Calculations on In₂Ga₂AsSb₃ in Pmm2, no. 25 (-1% (100) biaxial strain) with HSE06 hybrid DFT yield a calculated direct band gap of 0.350 eV.
Experiment gives unstrained Sc2Se3 (Fddd) a band gap of 2.13 eV. With HSE06 hybrid DFT, we obtain for Sc₂Se₃ in Immm, no. 71 (under uniaxial strain of +0.5% in the [010] direction) a calculated direct band gap of 2.215 eV.
Calculations on MgSnAsP in I2₁2₁2₁, no. 24 (with the lattice vectors of MgGeAsP) with HSE06 hybrid DFT yield a calculated bandgap of 1.70 eV.
Calculations on cubic Rb₂TeI₆ with DFT (PBEsol) (remark: without LO-TO splitting) yield a maximum zone-center phonon frequency (no LO-TO splitting) of 164 1/cm.
With DFT-LDA, we obtain for Be6TeO5 in P31m a maximum zone-centre vibrational frequency of the computational cell of 827.5 1/cm.
With SevenNet-0 (machine-learned potential), we obtain for Hf₂N in Pnnm, no. 58 a lowest q = 0 optical phonon frequency ν_opt (minus sign if imaginary) of 68.68 1/cm.
Calculations on CuHg2BS4 in I-4 with r2SCAN meta-GGA yield a volume of 19.2 Å³/atom.
With PET-OMat-S (machine-learned potential), we obtain for SrZnP in C2/m a formation energy of -0.74 eV/atom.